## C40 TaSi2 (P6_222), J ∥ [-12-10] on (10-10), single crystal, Fuchs-Sondheimer-type diffuse surfaces with p = 0
r2SCAN + a Boltzmann size-effect model results
remark: not checked against measurements; its bulk resistivity comes from a calculation that missed its lab check
film resistivity ρ at t = 5 nm, T = 295 K: 51.2 micro-ohm cm
film resistivity ρ at t = 10 nm, T = 295 K: 44.7 micro-ohm cm
film resistivity ρ at t = 20 nm, T = 295 K: 41.0 micro-ohm cm

## P42/nmc tetragonal HfO2, Ca on 3.12% of cation sites, compensating O vacancies on 1.56% of O sites, relaxed lattice parameters and positions (zero stress), one Hf31CaO63 SQS, no configurational averaging
HSE06 results
remark: not checked against measurements; the tetragonal cell is distorted, and is tetragonal only on average
smallest of the three pseudocubic lattice parameters: 5.073 Å
b_pc (a_pc ≤ b_pc ≤ c_pc): 5.088 Å
longest pseudocubic axis: 5.198 Å

## e + TaOCl3 → Cl + TaOCl2+ + 2e (dissociative ionization, gas phase)
r2SCAN-D4//ωB97X-D3(BJ) results
remark: not checked against measurements
0 K thermochemical limit for the reaction: 13.57 eV

## etch reaction of SiH2(SiH3)-SiH3 with NH4⁺/F⁻ (silicon cluster model, Si-Si bond breaking, aqueous), associative route in 1 M pre-associated etchant with 3 extra explicit solvent waters
PBE0-D3(BJ)/SMD//B3LYP-D4 results
remark: this method missed its lab check
G_rel of the reactant complex (RC) at 25 °C, with the infinitely separated reactants set to zero: 28.8 kJ/mol
Gibbs energy of activation Δ‡G for TS1 measured from the isolated reactants (formation of the Si-F bond, 25 °C): 67.7 kJ/mol
Gibbs free energy at 25 °C of adduct intermediate Int1 referenced to the infinitely separated reactants: 57.2 kJ/mol
free energy of intermediate 2, with the bond cleaved and a new group on the centre, relative to the isolated reactants at 25 °C: 110.4 kJ/mol
G(TS3) − G(separated reactants) at 25 °C for forming the Si–O bond with 2 H transfers: 115.7 kJ/mol
Gibbs free energy change from the separated reactants to the product complex at 25 °C: -0.1 kJ/mol

## single gas-phase pair of neutral Be and Hg atoms, lowest state found, E(AB) − E(A) − E(B)
scalar-relativistic MP2 results
remark: not checked against measurements
interaction energy at a separation of 1.1 Å: 31.77 eV
interaction energy at a separation of 1.2 Å: 21.34 eV
interaction energy at a separation of 1.3 Å: 14.54 eV
interaction energy at a separation of 1.4 Å: 9.953 eV
interaction energy at a separation of 1.5 Å: 6.803 eV
interaction energy at a separation of 1.6 Å: 4.634 eV

## the gas-phase reaction Mo(OH)5 → Mo(OH)4 + OH
a collision-limit estimate on CCSD(T)//PBE0-D3(BJ) results
remark: not checked against measurements
log10 of an upper bound on the high-pressure rate constant in s⁻¹ at 200 °C: -20.2
log10 of an upper bound on the high-pressure rate constant in s⁻¹ at 300 °C: -13.4
log10 of an upper bound on the high-pressure rate constant in s⁻¹ at 400 °C: -8.6

## cubic SiC (3C, F-43m) with 6.25% of the carbon atoms replaced by boron (3.0×10²¹ cm⁻³), neutral dopants on a regular lattice, r2SCAN cell of the dopant-free crystal, SOC off
TASK on r2SCAN geometries results
remark: not checked against measurements
VBM shift upon doping, with host-core alignment: 0.494 eV
unfolded spectral weight of the valence band maximum: 74 %
B character at the top of the valence band: 17 %
conduction-band shift ΔE_c relative to the undoped crystal, aligned at the host cores: 0.138 eV
Bloch spectral weight of the CB edge: 99 %
CBM weight on B: 2.0 %

## an isolated pair of neutral Al and Mo atoms, lowest electronic state found
scalar-relativistic r2SCAN results
HOMO energy at 0.2 Å: -2.83 eV
HOMO energy at 0.25 Å: -2.72 eV
HOMO energy at 0.3 Å: -2.78 eV
HOMO energy at 0.35 Å: -2.97 eV
HOMO energy at 0.4 Å: -3.22 eV
HOMO energy at 0.45 Å: -4.09 eV

## freestanding (100)-oriented tetragonal HfO2 (P42/nmc) thin film with a thickness of 10 cation layers, bare slab, Miller indices for a 3.6 × 3.6 × 5.2 Å cell
one-shot HSE06 on r2SCAN+rVV10 orbitals and geometries results
remark: not checked against measurements
energy of the parent bulk crystal relative to the bulk monoclinic (P21/c) phase: 155.5 meV per cation

## gaseous RuOF2⁻, doublet, anion of: difluorooxoruthenium
ωB97X-D3(BJ) results
vibrational wavenumber in the harmonic approximation (mode 1 out of 6, lowest first): 136 1/cm
vibrational wavenumber in the harmonic approximation (mode 2 out of 6, lowest first): 147 1/cm
vibrational wavenumber in the harmonic approximation (mode 3 out of 6, lowest first): 204 1/cm
vibrational wavenumber in the harmonic approximation (mode 4 out of 6, lowest first): 521 1/cm
vibrational wavenumber in the harmonic approximation (mode 5 out of 6, lowest first): 532 1/cm
vibrational wavenumber in the harmonic approximation (mode 6 out of 6, lowest first): 1024 1/cm

## bixbyite In2O3, nearest-neighbor H_i–O_i pair, charge 0, spin 1/2, about C1 symmetry, nucleus: H with 1 O at 0.98 Å, part of the defect, 3.44 Å from the atom with the most spin
HSE06 results
remark: this charge is never the stable one
weakest principal component of the ¹H hyperfine interaction: -0.65 MHz
¹H principal hyperfine coupling constant (intermediate in magnitude): -1.41 MHz
¹H principal hyperfine coupling constant (largest in magnitude): 4.21 MHz

## aqueous conversion of [NbO(NH2OH)(OH)3(H2O)] (distorted octahedral, singlet, ligand bound by 1 O on N, protonated at amine N) to [NbO(NH2O)(OH)2(H2O)2] (pentagonal bipyramidal, singlet, ligand bound by 1 O on N and 1 amine N), balanced by liquid water; ligand, in any protonation state: hydroxylamine
PBE0-D3(BJ)/SMD//B3LYP-D4 with no outer waters results
remark: not checked against measurements
standard Gibbs energy change at 25 °C: -2.0 kJ/mol